cubic Y2O3 in No. 206, vacancy on the O sublattice, in the q = 0 charge state by r2SCAN (remark: such values missed their lab check, which had only other elements) → initial-state ΔE_B(Y 3d), defective minus perfect crystal, for a single atom 2.3 Å from the defect centre (lower signed value of 2 site types there) -0.06 eV, Y 3d BE(defective) − BE(pristine), initial state only, 2-atom mean for the higher-valued of 2 kinds of site at 2.3 Å from the defect centre 0.06 eV, Y 3d initial-state CLS (binding-energy scale, perfect-crystal reference) of one atom at a distance of 2.4 Å from the defect centre 0.01 eV